Computed values

formula & space group & method & volume [Å3/atom] \\
\hline
monoclinic YCrO$_4$F & #14 & DFT (r2SCAN) & 13 \\